DFT results

PBEsol ΔSCF on r2SCAN+rVV10 geometries gives a surface Mo atom (bonded to 10 Mo, and to N of the adsorbate; 0.1 Å above the adsorbate-free surface's top heavy atom; one of 4 alike) beside reacted Mo(NtBu)2(NMe2)2 (split into C10H24MoN3 (on Mo) and C2H6N (on Mo)) on clean (110) surface of molybdenum (coverage 0.65 per nm²) (remark: its lab check passed, but had no case like this; other products may be lower) a Mo 3d5/2 binding energy (referenced to the Fermi level, calibrated to one measured line) of 227.79 eV and a Mo 3d5/2 core-level shift with respect to the substrate line of -0.10 eV.